Computed values

H-terminated Si(110) (apart from the reaction site), band of the rock of NH2 bonded to Si (one mode per cell) at the reacting site after the step NH3(g) → NH2* + H* (at two bonded surface atoms (bare Si and bare Si)), cell covering 1.3 square nanometres; PBEsol (remark: not checked against measurements; the product may have lower forms; rough, from few k-points); in-plane IR intensity per cell (x + y) 140 km/mol